Crystal; Space group; Theory; Result
ScY2SbO7; Imma, orthorhombic; DFT (r2SCAN); "electrons per atom (filled shells, Sb 5p) 1.0; band centre from the valence band top (filled shells, Sb 5p) -4.94 eV; electrons per atom (filled shells, O 2p) 5.0; band centre from the valence band top (filled shells, O 2p) -2.44 eV"
LaCu4GeP2; P4/nmm; DFT (r2SCAN); "electrons per atom (filled shells, La 5d) 2.4; band centre from the Fermi level (filled shells, La 5d) -3.69 eV; electrons per atom (filled shells, La 4f) 0.2; band centre from the Fermi level (filled shells, La 4f) -2.29 eV; electrons per atom (filled shells, Cu 3d) 9.7; band centre from the Fermi level (filled shells, Cu 3d) -3.52 eV"
PbAl2Se4O12; P1, triclinic; DFT (r2SCAN); "electrons per atom (filled shells, Pb 6s) 1.9; band centre from the valence band top (filled shells, Pb 6s) -5.33 eV; electrons per atom (filled shells, Pb 6p) 0.8; band centre from the valence band top (filled shells, Pb 6p) -2.91 eV; electrons per atom (filled shells, Al 3p) 0.8; band centre from the valence band top (filled shells, Al 3p) -5.11 eV"
Co3BiRb2F12; C2/m, monoclinic; r2SCAN+U; "electrons per atom (filled shells, Rb 4p) 6.0; band centre from the valence band top (filled shells, Rb 4p) -9.56 eV; electrons per atom (filled shells, Bi 6s) 1.9; band centre from the valence band top (filled shells, Bi 6s) -8.84 eV; electrons per atom (filled shells, Bi 6p) 0.9; band centre from the valence band top (filled shells, Bi 6p) -5.29 eV"
C5H8BrIN2OS; P-1, triclinic; r2SCAN+rVV10; "electrons per atom (filled shells, C 2p) 2.5; band centre from the valence band top (filled shells, C 2p) -5.29 eV; electrons per atom (filled shells, H 1s) 0.6; band centre from the valence band top (filled shells, H 1s) -5.28 eV; electrons per atom (filled shells, O 2p) 4.6; band centre from the valence band top (filled shells, O 2p) -4.07 eV"
Al5Zn3La2; P-4m2, tetragonal; DFT (r2SCAN); "electrons per atom (filled shells, La 5d) 2.6; band centre from the Fermi level (filled shells, La 5d) -2.17 eV; electrons per atom (filled shells, La 4f) 0.1; band centre from the Fermi level (filled shells, La 4f) -1.64 eV; electrons per atom (filled shells, Zn 3d) 9.9; band centre from the Fermi level (filled shells, Zn 3d) -7.56 eV"
Ba2NiTaO6; Fm-3m; r2SCAN+U; "electrons per atom (filled shells, O 2p) 5.1; band centre from the Fermi level (filled shells, O 2p) -2.06 eV"
SnAl5Ca3Ba2; P-6m2, hexagonal; DFT (r2SCAN); "electrons per atom (filled shells, Ba 5p) 6.0; band centre from the Fermi level (filled shells, Ba 5p) -14.18 eV; electrons per atom (filled shells, Al 3p) 2.7; band centre from the Fermi level (filled shells, Al 3p) -2.53 eV; electrons per atom (filled shells, Sn 5s) 1.7; band centre from the Fermi level (filled shells, Sn 5s) -6.78 eV"
Bi-V; -; r2SCAN+rVV10; "electrons per atom (filled shells, Bi 6s) 1.9; band centre from the Fermi level (filled shells, Bi 6s) -10.91 eV; electrons per atom (filled shells, Bi 6p) 3.0; band centre from the Fermi level (filled shells, Bi 6p) -2.78 eV"
Co9YGe4; I4/mcm, tetragonal; DFT (r2SCAN); "electrons per atom (filled shells, Y 4d) 2.1; band centre from the Fermi level (filled shells, Y 4d) -2.77 eV; electrons per atom (filled shells, Co 3d) 7.9; band centre from the Fermi level (filled shells, Co 3d) -2.36 eV; electrons per atom (filled shells, Ge 4s) 1.4; band centre from the Fermi level (filled shells, Ge 4s) -9.75 eV"
ScBa2Sb2; Ibam, orthorhombic; r2SCAN+rVV10; "electrons per atom (filled shells, Sb 5p) 4.6; band centre from the Fermi level (filled shells, Sb 5p) -2.51 eV"
La7PtCl12; R-3; r2SCAN+rVV10; "electrons per atom (filled shells, La 5d) 1.7; band centre from the Fermi level (filled shells, La 5d) -3.41 eV; electrons per atom (filled shells, La 4f) 0.2; band centre from the Fermi level (filled shells, La 4f) -3.45 eV; electrons per atom (filled shells, Pt 5d) 8.5; band centre from the Fermi level (filled shells, Pt 5d) -4.06 eV"